With DFT (r2SCAN), we obtain for Pb2Zn3Se3Te2 (R3m, #160) (lattice fixed to that of Cd2Zn3Se3Te2) (remark: without LO-TO splitting) a highest optical phonon frequency at Γ of 250 cm-1.
Calculations on Ta2NbSiC4 (P3m1) with DFT-PBEsol yield a V/N of 13 A^3/atom.